Calculated properties

Ta4N (R-3m, no. 166) was studied in r²SCAN, where its enthalpy of formation equals -0.3 eV atom⁻¹.
Ti3VN4 (P63/mmc, no. 194) was studied in r²SCAN, where its magnetization M equals 0.0 μB per atom.
MnFe8 (100) (I4/mmm, no. 139) was studied in r²SCAN, where its surface energy γ equals 2.3 J/m2.
Ca3MnAsF5 (R-3m) was studied in r2SCAN+U, where its highest magnetic moment on any atom equals 3.92 μB, its spontaneous magnetization equals 0.00 T and its energy of the lowest non-ferromagnetic order relative to the ferromagnetic state equals -138 meV per magnetic atom.
Within r²SCAN, CaC2As2 (P-1) is found to have an enthalpy of formation of -0.5 eV atom⁻¹.
Within PBEsol+DMFT at 600 K, paramagnetic, Cu4MgRh3O8 (R-3m, no. 166) (double counting: following, bands: pbesol, kelvin: 600) is found to have a paramagnetic DMFT band gap of 0.0 eV, a m*/m_DFT from DMFT of 1.01, a Sommerfeld parameter γ per f.u. in dynamical mean-field theory (DMFT) of 32.0 mJ/(mol K²), a largest long-lived local moment along one axis in paramagnetic DMFT of 0.00 μB and a largest equal-time local moment along one axis in DMFT of 1.03 μB.
Within r2SCAN+U linear response, FeOsO4 (P21212) (transition: Néel) is found to have a linear-response MFA antiferromagnetic transition temperature T_N of 1051 K, a Weiss temperature from linear-response exchange parameters of -856 K, a linear-response magnon bandwidth W of 302 meV and a magnon velocity v_m calculated by the linear-response method of 43.9 km s⁻¹.
Within r²SCAN, Zr2TaN3 (P63/mmc, no. 194) is found to have a ρ of 9.76 g/cm³, an E_compound − E_competing phases of 89 meV atom⁻¹, an energy of cohesion of 7.28 eV atom⁻¹ and a density of states at the Fermi level of 0.20 per eV per atom.
Within r²SCAN, TiFeZn2 (F-43m, no. 216) is found to have a shear modulus G of 48 GPa and an E of 127 GPa.
Within r²SCAN, ZnBe3O4 (I-42m, no. 121) is found to have a bulk modulus B_0 of 202 GPa.
Within r2SCAN+rVV10, RuIrSe4 (Pnma, no. 62) is found to have a volume per atom of 19 Å3/atom.
Within r2SCAN+U, Ba2FeCrO5 (Cm, no. 8) is found to have a ρ of 5.46 g/cm³ and an E_compound − E_competing phases of -19 meV atom⁻¹.
LuCo2Tl (Pmma, no. 51) was studied in r²SCAN (remark: the magnetic order is undecided), where its highest magnetic moment on any atom equals 1.90 μB, its spontaneous magnetization equals 0.00 T, its unsigned degree of spin polarisation at E_F equals 0.00 % and its energy of the lowest non-ferromagnetic order relative to the ferromagnetic state equals -4 meV per magnetic atom.
Within r2SCAN+rVV10, BiGa3O6 (P63/mmc) is found to have a volume per atom of 10 Å3/atom.
Within a test of r2SCAN+U's magnetic order (no splitting calculated), Cu3Ti2Ta2O12 (C2/m, no. 12) (remark: not an altermagnet) is found to have a mean AM spin splitting at the HSE06 level of 0.000 eV.
La2SiN2S2 (C2/c, no. 15) was studied in r2SCAN+rVV10, where its ρ equals 4.66 g/cm³, its E_compound − E_competing phases equals 110 meV atom⁻¹ and its energy of cohesion equals 6.10 eV atom⁻¹.
Within r²SCAN, ReMnB4 (P-6m2) is found to have a ρ of 9.30 g/cm³, an E_compound − E_competing phases of 64 meV atom⁻¹, an energy of cohesion of 6.26 eV atom⁻¹ and a density of states at the Fermi level of 0.22 per eV per atom.
Within r2SCAN+U, YMnO2(BO3) (P3, no. 143) is found to have a magnetization M of 0.0 μB per atom.
MoMn3AlAs4 (Ama2) was studied in r2SCAN+rVV10, where its ρ equals 6.03 g/cm³, its E_compound − E_competing phases equals 338 meV atom⁻¹, its energy of cohesion equals 3.71 eV atom⁻¹ and its density of states at the Fermi level equals 0.48 per eV per atom.
BiInNbTe5 (P63mc) was studied in r2SCAN+rVV10, where its ρ equals 6.95 g/cm³, its E_compound − E_competing phases equals 115 meV atom⁻¹, its energy of cohesion equals 3.37 eV atom⁻¹ and its density of states at the Fermi level equals 0.10 per eV per atom.
Within r2SCAN+U, GaTi3O6 (P-1) is found to have a volume per atom of 12 Å3/atom.
Within HSE06 fit to orders, Monte Carlo, CuFe2O4 (copper ferrite) (Imma, no. 74) (transition: Néel) is found to have a T_N (HSE06, fit to magnetic configurations) of 597 K.
HfSbPS6 (P-1, no. 2) was studied in PET-MAD, harmonic, on a structure that the potential relaxed and DFT didn't, where its MLIP-predicted lowest ω_opt(Γ) (< 0 if imaginary) equals 43 cm-1, its ω_max(Γ) (MLIP, no LO-TO splitting) equals 601 cm-1, its lowest phonon frequency at cell-doubling wavevectors from a machine-learning potential (negative if imaginary) equals 16 cm-1, its largest imaginary phonon frequency from a machine-learning potential (given as negative, 0 if none) equals 0 cm-1, its upper limit of the phonon spectrum predicted by an ML potential equals 621 cm-1 and its average phonon frequency from a machine-learning interatomic potential equals 221 cm-1.
Y3MnO6 (P-1, no. 2) was studied in r2SCAN+U, where its volume per atom equals 14 Å3/atom.
Li4Mn3Sn2O9 (P63cm, no. 185) was studied in r2SCAN+U, where its volume per atom equals 11 Å3/atom.
SbI2Cl (P-1) was studied in r2SCAN+rVV10, where its bulk modulus B_0 equals 9 GPa.
Within DD-r2SCANH, BeO (beryllium oxide) (I41md, no. 109) is found to have a smallest vertical gap relative to the band gap E_g, both from DD-r2SCANH of 0.82 eV.
Mg5Ta3N8 (R-3m) was studied in r²SCAN, where its γ at τ_max equals 20 % and its ideal shear strength on the (001) plane along the a axis equals 16.2 GPa.
Within HSE, K2RuTaO6 (Cmmm, no. 65) is found to have a calculated direct gap E_g^dir of 2.32 eV.
Within r²SCAN, HoNiPb5 (Pmm2, no. 25) (remark: 4f moments left out) is found to have a magnetization M of 0.0 μB per atom.
TiNb2O6 (P42/mnm, no. 136) was studied in r2SCAN+U+rVV10, where its enthalpy of formation equals -3.0 eV atom⁻¹.
KClO3 (P3m1) was studied in r²SCAN, where its optical dielectric constant calculated with r2SCAN equals 2.21.